{"formula": "hydroxylated m-ZrO2(-111) at a bridging OH coverage of 4.5 nm⁻²", "case": "Cl atom (bonded to Hf, and to Zr of the surface; accepting an H bond from O; one of 2 alike) of intact adsorbed HfCp2Cl2, coverage 0.75 × 10¹⁴ cm⁻²", "xc": "HSE06 ΔSCF on r²SCAN+rVV10 geometries", "remark": "its lab check passed, but had no case like this; partly dissociated, with a bond stretched by over 18%; at best metastable, as a reacted form is lower; a bond of the surface opens", "EB(Cl 2p3/2) (adsorbate-free surface E_vac = 0, calibrated to one experimental line) [eV]": 203.46}
{"formula": "InAlP2 (space group P-4m2) in which C replaces 3.12% of the In atoms (3.4×10²⁰ cm⁻³)", "case": "ordered alloy, neutral dopant supercell, cell not relaxed after doping (undoped r2SCAN lattice), m site, no spin-orbit", "xc": "TASK on r²SCAN geometries", "remark": "not checked against measurements; the band edge that is followed isn't the host's outermost in this method", "computed band gap of the pristine host [eV]": 2.574}
{"formula": "aqueous conversion of [Ru(C2O4)(OH)(H2O)3]⁻ (octahedral, singlet, ligand bound by 2 carboxyl O) to [Ru(C2O4)(OH)(H2O)4]⁻ (octahedral, singlet, ligand bound by 1 carboxyl O)", "case": "balanced by liquid water; ligand, in any protonation state: oxalate", "xc": "LC-ωPBE-D3(BJ)/SMD//B3LYP-D4 with no outer waters", "remark": "not checked against measurements", "standard Gibbs energy change at 25 °C [kJ mol⁻¹]": 33.0}
{"formula": "adsorbate-free Ir(111)", "case": "band of the bend of CH bonded to two C and Pt (mixed with the bend of CH bonded to two C and Ir; the 4th highest in wavenumber of 4 such; one mode per cell) at the reacting site after the step Pt(MeCp)Me3 → Pt(MeCp)Me2* + Me*, cell area 1.0 nm²", "xc": "r²SCAN+rVV10", "remark": "such values missed their lab check in r2SCAN+rVV10; other bonds also changed, which the equation doesn't show; the product may have lower forms", "band position (harmonic approximation) [cm⁻¹]": 860}
{"formula": "addition reaction MoOCl3 + HI → Mo(OH)Cl3I in the gas phase", "xc": "transition-state theory with Eckart tunneling on PBE0-D3(BJ)//ωB97X-D3(BJ)", "remark": "not checked against measurements; may be far slower at low pressure", "log10 of the high-pressure-limit rate constant (cm³ molecule⁻¹ s⁻¹) at 100 °C": -19.0, "log10 of the high-pressure-limit rate constant (cm³ molecule⁻¹ s⁻¹) at 200 °C": -18.0, "log10 of the high-pressure-limit rate constant (cm³ molecule⁻¹ s⁻¹) at 300 °C": -17.3, "log10 of the high-pressure-limit rate constant (cm³ molecule⁻¹ s⁻¹) at 400 °C": -16.8}
{"formula": "InGaZnO4 (amorphous, surface OH: 6.9 nm⁻²)", "case": "band of the O-H stretch of weakly hydrogen-bonded OH bonded to Ga (one mode per cell) at the reacting site before the step O-H* + Si2Cl6 → O-Si(SiCl3)Cl2* + HCl (SiCl3 = trichlorosilyl), cell area 1.2 nm²", "xc": "r²SCAN+rVV10", "remark": "such values missed their lab check in r2SCAN+rVV10; one small patch, and a learned potential made the glass", "band position (harmonic approximation) [cm⁻¹]": 3688, "harmonic wavenumber after deuteration (H → D) [cm⁻¹]": 2685}
{"formula": "(100)-oriented β-ZrF4 surface", "case": "ligand transfer F* + AlCl(CH3)2 → Cl* + AlF(CH3)2, which hands Cl to a top Zr atom (originally bonded to 6 F), 1.54 nm² surface cell", "xc": "r²SCAN+rVV10", "remark": "this method missed its lab check on barriers; a higher saddle may lie on the way; a lower path may exist; a more strongly bound state lies off this path", "effective activation energy Ea,eff (largest uphill climb from any state to a later one, desorption included) [eV]": 1.82}
{"formula": "cubic C (carbon)", "sg": "#227", "case": "complex of a Ge substitutional and a C self-interstitial, charge -1, spin 1/2, about Cs symmetry, nucleus: C with 4 C at 1.50 to 1.56 Å, 2.17 Å from the atom with the most spin, mean of 2 alike", "xc": "HSE06 hybrid DFT", "¹³C Fermi contact term a [MHz]": 43.7, "¹³C anisotropic hyperfine parameter b (A∥ = a + 2b) [MHz]": 3.71, "net spin within the atom's Voronoi cell [electrons]": 0.033, "s-orbital spin population in the atom's PAW sphere [electrons]": 0.006, "site-projected net spin of p character (PAW sphere) [electrons]": 0.015}
{"formula": "α-cristobalite SiO2(101) with a surface NH2 density of 4.9 nm⁻²", "case": "etch step (*O)SiF3 + HF(g) + H2O(g) → *OH + H2O(g) + SiF4(g) (HF breaking the last Si-O back bond, with H2O as the proton's relay; once the site has reacted with 2 HF), 1.63 nm² surface cell", "xc": "r²SCAN+rVV10", "remark": "the surface is metastable, as it has a lower form", "computed initial thin-slab band gap including surface states [eV]": 5.47, "computed electronic gap of the thin product slab (surface states included, no gas-phase products present) [eV]": 5.14}
{"formula": "amorphous In-Ga-Zn-O (In:Ga:Zn = 1:1:4)", "case": "H atom (of a hydroxyl; nearest O at 0.965 and 2.49 Å; its O has Zn at 1.93 Å (which has 4 O), In at 2.22 Å (7 O)) at interstitial H (charge -1; as a hydroxyl; nearest metals Zn at 2.5 Å, In at 2.6 Å, Zn at 2.9 Å, In at 2.9 Å and Zn at 3.4 Å)", "xc": "r2SCAN meta-GGA", "remark": "such values missed their lab check, which had only other elements; a learned potential made the glass; metals trap two of the electrons, and in HSE06 such forms are almost never as stable as charge +1; includes a lasting rearrangement of the glass", "quadrupolar coupling C_Q(²H) [MHz]": 0.306, "ηQ": 0.07}
{"formula": "clean Si0.75Ge0.25(001)-2×1", "case": "band of the rock of AsH2 bonded to Si (one mode per cell) at the reacting site after the step AsH3(g) → AsH2* + H* (at the two atoms of one dimer (bare Si and bare Si)), cell area 2.4 nm²", "xc": "GGA-PBEsol", "remark": "the product may have lower forms", "band position (harmonic approximation) [cm⁻¹]": 603}
{"formula": "a-HfO2 functionalized with OH at 6.7 groups/nm²", "case": "C atom (bonded to 3 H and N) of intact adsorbed MeNH2, coverage 0.84 × 10¹⁴ cm⁻²", "xc": "PBEsol ΔSCF on r²SCAN+rVV10 geometries", "remark": "not checked against measurements; one small patch, and a learned potential made the glass", "core-level C 1s binding-energy shift (relative to C bonded to 3 H and N in gaseous MeNH2) [eV]": -0.91}
{"formula": "hexagonal V2AlC (vanadium aluminum carbide)", "sg": "#194", "case": "diffusion of interstitial Cl", "xc": "r2SCAN meta-GGA", "remark": "not checked against measurements", "migration energy Em within the (001) plane excluding ZPE [eV]": 1.89, "Em in the (001) plane (incl. ZPE) [eV]": 1.87}
{"formula": "amorphous In-Ga-Zn oxide (In:Ga:Zn = 4:2:3)", "case": "O atom (neighbours Ga at 1.87 Å (which has 4 O), In at 2.13 Å (6 O), In at 2.16 Å (5 O)), defect-free, quenched sample 6, 1 eV broadening, energy scale calibrated to ZnO's measured peak", "xc": "r²SCAN with a full core hole", "remark": "such values missed their lab check; a learned potential made the glass", "rising-edge energy at 0.25 Mb in the O K-edge absorption spectrum [eV]": 531.71, "intensity-weighted mean energy of the O K-edge absorption (528–548 eV) [eV]": 538.64, "O K-edge XAS peak position (1st of 4 peaks) [eV]": 533.5, "absorption peak position E_peak at the O K edge (peak 2 of 4) [eV]": 536.0, "hν at O K-edge XAS peak 3 of 4 [eV]": 543.7, "O K-edge XAS peak position (4th of 4 peaks) [eV]": 545.5}
{"formula": "Ti2AlC", "sg": "P63/mmc", "case": "Re migration by the vacancy mechanism, on Al's site, paired with a vacancy of Al", "xc": "RPBE on r²SCAN geometries", "remark": "not checked against measurements", "vacancy–solute binding energy, positive for attraction [eV]": 0.19}
{"formula": "loss of one H atom from adsorbed CH2C(C)CC to the Al/Ru-terminated RuAl(110) surface, leaving CHC(C)CC* and H*", "xc": "RPBE//rev-vdW-DF2", "remark": "not checked against measurements", "ΔE of reaction with adsorbates at infinite separation [eV]": 0.80}
{"formula": "cubic yttrium oxide", "case": "complex of Y-site Zr and an O monovacancy, charge-state-specific ground-state geometry", "xc": "r2SCAN meta-GGA", "remark": "not checked against measurements", "Ω_rel for q = +1 with EF at the valence-band maximum [Å³]": -5.4, "relaxation volume in charge state +1 with the Fermi level at the conduction band minimum [Å³]": -1.1, "(dE_f/dε_∥)_min over orientations, (001) biaxial strain, tension positive, q = +1, EF = E_VBM [meV/%]": 47, "largest (most positive) strain derivative of the formation energy among defect orientations, (001) biaxial tension, charge state +1, Fermi level at the valence band maximum [meV/%]": 55, "strain derivative of the defect formation energy for uniaxial stress along [110] (tensile strain positive), charge state +1, EF at the VBM, minimum over defect orientations [meV/%]": 2, "upper limit over orientations of the formation energy vs. tensile strain slope, uniaxial stress along [110], charge +1, Fermi energy at the valence band edge [meV/%]": 36}
{"formula": "amorphous In-Ga-Zn-O (In:Ga:Zn = 2:1:1)", "case": "Zn atom (bonded to 4 O at 1.87 to 2.07 Å), pristine structure from quench run 8", "xc": "r²SCAN with semicore states", "remark": "such values missed their lab check; a learned potential made the glass", "⁶⁷Zn quadrupolar coupling constant C_Q [MHz]": -30.0}
{"formula": "wurtzite aluminum nitride", "sg": "#186", "case": "complex of Al-site Y and a N self-interstitial, charge 0, spin 1/2, about Cs symmetry, nucleus: Al with 4 N at 1.85 to 1.90 Å, 4.41 Å from the atom with the most spin, mean of 2 alike", "xc": "r²SCAN on HSE06 geometries", "remark": "the isotropic part lacks core polarization", "²⁷Al Fermi contact coupling A_iso [MHz]": 3.78, "²⁷Al anisotropic hyperfine constant b (A∥ = a + 2b) [MHz]": 0.61}
{"formula": "TiO2 in the anatase structure with O-site substitution of 1 S per 16 f.u.", "case": "zero applied stress", "xc": "DFT-LDA", "remark": "the same calculation in r2SCAN+rVV10 missed its lab check; the rutile cell can't hold a distortion that may lower it; these methods wrongly put other TiO2 phases below rutile", "E − E_rutile [meV per formula unit]": -26.8}
{"formula": "bare (010) β-Ga2O3", "case": "C atom (in C4H10Ga; bonded to 2 H, C and Ga; C-C 1.53 Å, C-Ga 1.98 Å) of reacted GaEt3 (split into C4H10Ga (on O) and C2H5 (on Ga)), coverage 0.73 × 10¹⁴ cm⁻²", "xc": "HSE06 ΔSCF on r²SCAN+rVV10 geometries", "remark": "its lab check passed, but had no case like this; the surface is metastable, as it has a lower form; other products may be lower", "EB(C 1s) (adsorbate-free surface E_vac = 0, calibrated to one experimental line) [eV]": 290.24}
{"formula": "orthorhombic Pmc2₁ MgZnO2 with Si at 1.3×10²¹ cm⁻³ on 6.25% of Mg sites", "case": "neutral dopants arranged periodically in an ordered alloy, fixed undoped r2SCAN cell, without spin-orbit interaction", "xc": "TASK on r²SCAN geometries", "remark": "not checked against measurements", "v_doped/v_undoped (band velocity at the Fermi surface, supercell folding corrected)": 0.99, "band-unfolding weight on the Fermi surface [%]": 87, "Si band character at EF [%]": 1.6, "projected weight of the undoped band on the atom to be replaced, at the Fermi surface [%]": 0.4}
{"formula": "cubic PtAl2 (platinum dialuminide)", "sg": "#225", "case": "freestanding (100) thin film (t = 1.08 nm), atomic layers: 7, termination: Al on both faces", "xc": "r2SCAN meta-GGA", "relaxed d_1,2 (top layer = 1) [Å]": 1.294, "relaxed d_2,3 (top layer = 1) [Å]": 1.577, "relaxed d_3,4 (top layer = 1) [Å]": 1.477}
{"formula": "clean MgO(100) surface", "case": "etch step CF4(g) → CF3 (on 1 Mg and 1 O) + F (on 1 Mg), with the surface's Mg-O parted (CF4 breaking its C-F bond), 1.41 nm² surface cell", "xc": "RPBE//r²SCAN+rVV10", "remark": "not checked against measurements", "E_ads of the reactant (negative if bound) [eV]": 0.19, "E_rxn (product minus isolated reactants) [eV]": 0.09}